{"formula": "β-Mo2N (001) deposited on rutile RuO2 (100)", "xc": "r²SCAN+rVV10", "work of separation [J/m²]": 3.56, "shortest distance across [Å]": 1.88, "contact potential [eV]": -2.06}
{"formula": "single-layer MoSSe (Se side down) contacted by Ca2N", "xc": "r²SCAN+rVV10", "unrelaxed work of separation [J/m²]": 1.18, "spacing [Å]": 2.71, "work function of the contact [eV]": 3.56, "change of vacuum level on adding the sheet [eV]": 1.26}
{"formula": "β′-TaRu (101) deposited on monoclinic ZnWO4 (010)", "xc": "r²SCAN+rVV10", "remark": "this method failed a lab check: work of separation", "work of separation [J/m²]": 1.51}
{"formula": "orthorhombic Mg2SiO4 (100) contacted by fcc Ag (100)", "xc": "r²SCAN+rVV10 with HSE06 band edges", "remark": "this method failed a lab check: a barrier's change between two metals on one substrate", "electron barrier [eV]": 3.38, "hole barrier [eV]": 3.40}
{"formula": "P63/mmc Mg(10-11) on P6222 CrSi2(10-10)", "xc": "r²SCAN+rVV10 with HSE06 band edges", "remark": "this method failed a lab check: a barrier's change between two metals on one substrate", "electron barrier [eV]": 1.04, "hole barrier [eV]": 0.343}
{"formula": "cubic KCl (100) contacted by fcc Ag (100)", "xc": "r²SCAN+rVV10 with HSE06 band edges", "remark": "this method failed a lab check: a barrier's change between two metals on one substrate", "electron barrier [eV]": 2.57, "hole barrier [eV]": 4.02}
{"formula": "Imma MgB7(010) on I-42d CuInS2(101)", "xc": "r²SCAN+rVV10", "work of separation [J/m²]": 2.10, "shortest distance across [Å]": 1.93, "interface dipole [eV]": -1.67}
{"formula": "I4/m Ta4N5(100) on P213 CoSi(100), fit 2", "xc": "r²SCAN+rVV10", "work of separation [J/m²]": 2.52, "shortest distance across [Å]": 1.92, "contact potential [eV]": -1.28}
{"formula": "SiO2 (001) (α-cristobalite structure) with a Rh (111) overlayer", "xc": "r²SCAN+rVV10", "spacing [Å]": 1.74}
{"formula": "hexagonal NdGa2 (0001) deposited on rhombohedral RbLaS2 (0001)", "xc": "r²SCAN+rVV10", "shortest distance across [Å]": 2.99, "interface dipole [eV]": 4.15}
{"formula": "fcc Ag (100) deposited on cubic InSb (100)", "xc": "r²SCAN+rVV10", "shortest distance across [Å]": 2.76, "interface dipole [eV]": 0.136}
{"formula": "pyrochlore Ca2Ta2O7 (110)/monoclinic HfS3 (001) heterostructure", "xc": "r²SCAN+rVV10 with HSE06 band edges", "valence offset (film less substrate) [eV]": 0.657, "conduction offset (film less substrate) [eV]": 2.43}
{"formula": "monolayer MoS2 on Pb(110)", "xc": "r²SCAN+rVV10 with HSE06 band edges", "remark": "this method failed a lab check: a barrier's change between two contacts, against spectra", "electron barrier [eV]": 0.285, "hole barrier [eV]": 1.79}
{"formula": "tetragonal AlGaAs2 (100) [zincblende (110)] contacted by fcc Ag (110)", "xc": "r²SCAN+rVV10 with HSE06 band edges", "remark": "this method failed a lab check: a barrier's change between two metals on one substrate", "electron barrier [eV]": 1.03, "hole barrier [eV]": 0.718}
{"formula": "SiO2 (001) [I-42d] deposited on rhombohedral Ga2O3 (10-11), coincidence cell 2", "xc": "r²SCAN+rVV10", "work of separation [J/m²]": 1.35, "shortest distance across [Å]": 1.65, "interface dipole [eV]": 0.288}
{"formula": "monolayer PtS2 on Os(0001)", "xc": "r²SCAN+rVV10", "unrelaxed work of separation [J/m²]": 1.97, "spacing [Å]": 2.21, "work function of the contact [eV]": 5.50, "change of vacuum level on adding the sheet [eV]": -0.117}
{"formula": "TiO2 (100) [P42/mnm]/orthorhombic SnS (100) heterostructure", "xc": "r²SCAN+rVV10 with HSE06 band edges", "valence offset (film less substrate) [eV]": -2.99, "conduction offset (film less substrate) [eV]": -0.845}
{"formula": "rocksaline MgMoN2 (10-10) deposited on tetragonal AgInS2 (103)", "xc": "r²SCAN+rVV10", "work of separation [J/m²]": 1.36, "shortest distance across [Å]": 2.45, "interface dipole [eV]": -1.46}
{"formula": "P21/m HfTe3(001) on Fm-3m Rh(100), fit 3", "xc": "r²SCAN+rVV10", "work of separation [J/m²]": 2.35, "shortest distance across [Å]": 2.55, "contact potential [eV]": -0.313}
{"formula": "rhombohedral Pt3Te4 (0001) deposited on rock-salt MgO (100)", "xc": "r²SCAN+rVV10", "shortest distance across [Å]": 3.21, "interface dipole [eV]": 0.529}
{"formula": "Fd-3m Y2Ti2O7(100) on Fm-3m SrO(100)", "xc": "r²SCAN+rVV10 with HSE06 band edges", "valence offset (film less substrate) [eV]": -0.673, "conduction offset (film less substrate) [eV]": -0.946}
{"formula": "HfSiO4 (100) (zircon structure) with a Rh (001) overlayer", "xc": "r²SCAN+rVV10", "remark": "this method failed a lab check: a work of adhesion's change between two substrates", "work of separation [J/m²]": 1.24, "work of adhesion (at most twice the metal's surface energy) [J/m²]": 1.24, "contact angle [degrees]": 127}
{"formula": "Tb/InAlAs2 (001)", "xc": "r2SCAN", "interface energy [J/m²]": -3.34}
{"formula": "fluorite-type NiSi2 (110) deposited on orthorhombic Ag2O3 (010)", "xc": "r²SCAN+rVV10", "shortest distance across [Å]": 1.62, "interface dipole [eV]": -1.56}